Calculations on Si2H6(ads) → SiH3SiH2(ads) + H(ads) on Mo(321) at an I precoverage of 6.3 nm⁻² (1.11 nm² surface supercell) with harmonic transition-state theory on optB88-vdW//rev-vdW-DF2 (remark: the same calculation in rev-vdW-DF2 missed its lab check on clean surfaces' barriers; the layer rearranges into a higher form than its reference, and a lower one may exist; the saddle is mainly another motion than the bond's breaking) yield a log10(reaction probability per collision from the gas) at 300 °C, site blocking by the layer ignored of 0.0.
Calculations on the reaction RhCl(CO)2* → RhCl(CO)* + CO* on Si-terminated MnP-type RhSi(011) (axes b < a < c) precovered with 20.2 Rh per nm² (1.58 nm² surface supercell) with harmonic transition-state theory on RPBE//rev-vdW-DF2 (remark: the surface itself rearranges; may be too fast, as any rise to the separated fragments isn't counted) yield a log₁₀ of the surface reaction probability per collision from the gas phase at 300 °C of 0.0.